Simulation summary

1. amorphous HfO₂ surface bearing 6.7 OH groups per nm², reaction O-H* + HfCp(NMe2)3 → O-Hf(C5H5)(NMe2)2* + HNMe2 (HfCp(NMe2)3 = (cyclopentadienyl)tris(dimethylamido)hafnium) at a full inhibitor layer of 1-hexyne (bound by BuCCH + OH* → C6H9* + H2O; 5.0 per nm²), less one molecule per cell,, 1.19 nm² cell: HSE06-D3(BJ)//r2SCAN+rVV10 (remark: not checked against measurements; from a constrained structure, not a true saddle; one patch of a glass that a learned potential made) saddle-point energy relative to the isolated reactants 2.86 eV, activation barrier from the adsorbed state 3.69 eV, shift of the transition-state energy by the inhibitor, inhibited less uninhibited surface, each at its best site 4.61 eV